Computed values

According to ωB97M-V//ωB97X-D3(BJ), gaseous BiBr3 (name: bismuth tribromide) has a change in the cation's energy on relaxing from the neutral's geometry of -0.49 eV and a change in the anion's energy on relaxing from the neutral's geometry of -1.39 eV.

At the DFT-PBEsol level, Ga-doped layered hexagonal Al0.75Sc0.25N (8.33% of cation sites, layers held flat) (on a wurtzite-phase (0001) template at +2% epitaxial strain, single quasirandom Al32Sc12Ga4N48 supercell) (remark: not checked against measurements) shows a lattice constant a of 3.294 Å and a lattice constant c of 4.404 Å.